Compound, Space group, System, Method, Remark, Result
intermetallic Hf₂MoIn, P4/mmm, -, PET-OMAD-S (machine-learned potential), -, K_0 119 GPa
SrRh2Zn, -, "(11-20) film, about 11 Å thick (on the ordered crystal's own axes), with Ir for the outermost Rh", GGA-PBEsol, -, vacuum work function 3.97 eV
barium silver gallium germanide (BaAg₂GaGe), -, "slab cut parallel to the (100) plane, thickness ≈ 9 Å, indices referred to the ordered cell, Au substituted for the outermost Ag", r2SCAN meta-GGA, -, vacuum work function 3.57 eV
LaCu2Sb2, Cmme, -, BEEF-vdW, -, average DOS within approximately ±0.4 eV of the Fermi level 0.329 states/eV per atom
MgCN2, Pnma, "S substituting for N (site 2 of 2), 1 in 16", r2SCAN+rVV10, -, substitution energy 3.29 eV
intermetallic Sc₉ZrAl₂, P4/mmm, "Al-site Ga (Ga_Al), sublattice concentration 1/4", r2SCAN+SOC, doubtful: it includes the strain energy of another functional's geometry, substitution energy -0.28 eV
InAl₄PSb₄, I-4, -, GGA-PBEsol, without LO-TO splitting, highest phonon wavenumber at q = 0 (without LO–TO splitting) 386 cm^-1
CsAu2F7, C2/c, "(001) surface, 6.3 Å film", r2SCAN meta-GGA, -, theoretical minimum direct band gap 2.582 eV
IrPS₃Se, P-1, "Se-site As (As_Se), sublattice concentration 1/6", rVV10, -, theoretical max. energy gap near E_F 0.977 eV; theoretical gap between the highest occupied and lowest unoccupied levels 0.000 eV
LaYNi4Ga2, P-6m2, "Co substituting for Ni (next to 3 Ga, 1 La, 3 Ni and 3 Y), 1 in 16", HSE06 hybrid DFT, -, substitution energy 1.23 eV
TiSiC2, Pmc21, "(110) surface, 11.4 Å film", r2SCAN meta-GGA, -, ionization potential 4.41 eV
rock-salt MgSe, Fm-3m, "Te substituting for Se, 1 in 27", PET-OMat-S (machine-learned potential), -, substitution energy 1.10 eV